Calculated properties

Compound  Space group  Theory  B0 [GPa]
Sr2Cu2MgO2Se2  I4/mmm, no. 139  HSE  76